Calculated properties

crystal & case & functional & remark & +2/+1 trap level above the valence band edge of amorphous In2O3 [eV] \\
\hline
defect complex of Mg_In and H near the interface of amorphous HfO2 on amorphous In2O3 & within non-crystalline In2O3, 3.0 Å from interface no. 1 & DFT-r2SCAN & one site in one model; a metastable level in HSE06; the glass itself may hold the carrier; its depth differs with its charge; the same calculation in HSE06 missed its lab check & 0.73 \\